First-principles data

With the study of doping limits (r2SCAN, against HSE06's band edges), we obtain for HgIn4As4Se in R3m an n-type doping limit below the conduction band minimum of -0.727 eV and a p-type doping limit above the VBM of 0.71 eV.
With the study of doping limits (r2SCAN+rVV10, against HSE06's band edges), we obtain for Ge4Se9 in Pca2_1 an n-type doping limit below the conduction band minimum of 0.16 eV and a p-type doping limit above the VBM of 0.09 eV.
Calculations on Ge2Sb2Se5 in P-3m1 with the study of doping limits (r2SCAN+rVV10, against HSE06's band edges) yield an n-type doping limit below the conduction band minimum of 0.53 eV, a p-type doping limit above the VBM of 0.04 eV and a lower of the two doping limits, each measured into the gap from its band edge of 0.04 eV.
Calculations on ZnAl2Se2S2 in C2 with the study of doping limits (r2SCAN+rVV10, against HSE06's band edges) yield an n-type doping limit below the conduction band minimum of 0.53 eV and a p-type doping limit above the VBM of 0.98 eV.
Calculations on Cd3BeS4 in I-42m with the study of doping limits (r2SCAN+rVV10, against HSE06's band edges) yield an n-type doping limit below the conduction band minimum of -0.28 eV, a p-type doping limit above the VBM of 0.00 eV and a lower of the two doping limits, each measured into the gap from its band edge of -0.28 eV.
With the study of doping limits (r2SCAN, against HSE06's band edges), we obtain for Cu10Hg3Zn2Sn5S20 in C2 an n-type doping limit below the conduction band minimum of 0.17 eV and a p-type doping limit above the VBM of 0.22 eV.
With the study of doping limits (r2SCAN+rVV10, against HSE06's band edges), we obtain for Ag2HfTe3 in C2/m an n-type doping limit below the conduction band minimum of 0.53 eV and a p-type doping limit above the VBM of 0.04 eV.
Calculations on Cu2ZnSnTeSe3 in Cm with the study of doping limits (r2SCAN, against HSE06's band edges) yield an n-type doping limit below the conduction band minimum of 0.19 eV, a p-type doping limit above the VBM of -0.09 eV and a larger of the doping-limit offsets EC − E_lim(n) and E_lim(p) − EV of 0.19 eV.
With the study of doping limits (r2SCAN+rVV10, against HSE06's band edges), we obtain for Cd3TeSe2 in Cc an n-type doping limit below the conduction band minimum of -0.68 eV, a p-type doping limit above the VBM of -0.09 eV and a lower of the two doping limits, each measured into the gap from its band edge of -0.68 eV.
With the study of doping limits (r2SCAN+rVV10, against HSE06's band edges), we obtain for Rb2Te5 in C2/m an n-type doping limit below the conduction band minimum of 0.10 eV.
Calculations on pyrite-type ZnO2 with the study of doping limits (r2SCAN, against HSE06's band edges) yield an n-type doping limit below the conduction band minimum of 2.48 eV and a p-type doping limit above the VBM of -0.65 eV.
With the study of doping limits (r2SCAN, against HSE06's band edges), we obtain for LiPrTiO4 in P4/nmm an n-type doping limit below the conduction band minimum of -0.85 eV and a p-type doping limit above the VBM of 1.05 eV.